* N occupying one O site near the interface between (001)-oriented bixbyite In₂O₃ and an amorphous Al₂O₃ overlayer, 2.5 Å into the bixbyite In2O3 from interface 1: hybrid DFT (HSE06) (remark: one site in one model; shallow levels aren't counted; includes a wider rearrangement of the stack; a more oxidized form may be more stable) energetically favoured defect charge with the Fermi level at the VB edge of bixbyite-type In₂O₃ 5 e